Calculated properties

KTa0.75Nb0.25O3/NaNbO3 on KTa0.75Nb0.25O3(001) by a dielectric-dependent hybrid + SOC → hole barrier from the first layer into the second -0.191 eV, theoretical first layer's gap 3.450 eV, theoretical second layer's gap 3.144 eV
ruthenium aluminide (100) deposited on barium orthostannate (001) by r²SCAN+rVV10 (remark: this method failed a lab check: work of separation) → work of separation 1.38 J/m²